First-principles data

hexagonal SnW2NbS8 in P-6m2, phosphorus substitutional on sulfur (site 2 of 4), 1 in 24 by PET-MAD-S 1.6 (machine-learned potential) (remark: doubtful: it includes the strain energy of another functional's geometry) => substitution energy 1.87 eV